Computed values

r2SCAN+rVV10 gives Ba2Te3 (P-1) a K/G of 2.89, a longitudinal wave speed cL of 2.83 km s⁻¹, a shear wave velocity of 1.38 km s⁻¹, a Debye sound velocity vD of 1.55 km s⁻¹, a T_Debye of 133 K and a minimum phonon thermal conductivity of 0.26 W/mK.

r2SCAN+rVV10 predicts that BeZnTe2 (Cm, no. 8) has a K/G of 1.76, a longitudinal wave speed cL of 4.25 km s⁻¹, a shear wave velocity of 2.42 km s⁻¹, a Debye sound velocity vD of 2.69 km s⁻¹, a T_Debye of 273 K and a minimum phonon thermal conductivity of 0.59 W/mK.

r2SCAN predicts that InPd7Ge2 (I4/mmm, no. 139) (remark: metallic, and in good metals electrons carry most of the heat) has a K/G of 3.24, a longitudinal wave speed cL of 4.65 km s⁻¹, a shear wave velocity of 2.17 km s⁻¹, a Debye sound velocity vD of 2.45 km s⁻¹, a T_Debye of 288 K and a minimum phonon thermal conductivity of 0.78 W/mK.

r2SCAN gives Sc5GaAl4 (P4/mmm) (remark: metallic, and in good metals electrons carry most of the heat) a K/G of 1.85, a longitudinal wave speed cL of 6.33 km s⁻¹, a shear wave velocity of 3.55 km s⁻¹, a Debye sound velocity vD of 3.95 km s⁻¹, a T_Debye of 440 K and a minimum phonon thermal conductivity of 1.0 W/mK.

r2SCAN+rVV10 predicts that zirconium phosphite (P-3m1, no. 164) has a K/G of 1.62, a longitudinal wave speed cL of 5.17 km s⁻¹, a shear wave velocity of 3.01 km s⁻¹, a Debye sound velocity vD of 3.34 km s⁻¹, a T_Debye of 431 K and a minimum phonon thermal conductivity of 1.2 W/mK.

r2SCAN gives Ga2RhLa2 (C2/m, no. 12) (remark: metallic, and in good metals electrons carry most of the heat) a K/G of 3.01, a longitudinal wave speed cL of 3.66 km s⁻¹, a shear wave velocity of 1.76 km s⁻¹, a Debye sound velocity vD of 1.98 km s⁻¹, a T_Debye of 202 K and a minimum phonon thermal conductivity of 0.47 W/mK.

r2SCAN gives InPt2Mg2 (Immm, no. 71) (remark: metallic, and in good metals electrons carry most of the heat) a K/G of 2.64, a longitudinal wave speed cL of 4.04 km s⁻¹, a shear wave velocity of 2.03 km s⁻¹, a Debye sound velocity vD of 2.27 km s⁻¹, a T_Debye of 256 K and a minimum phonon thermal conductivity of 0.65 W/mK.

r2SCAN gives In2La3Ba (Pm, no. 6) (remark: metallic, and in good metals electrons carry most of the heat) a K/G of 1.95, a longitudinal wave speed cL of 2.99 km s⁻¹, a shear wave velocity of 1.65 km s⁻¹, a Debye sound velocity vD of 1.84 km s⁻¹, a T_Debye of 167 K and a minimum phonon thermal conductivity of 0.33 W/mK.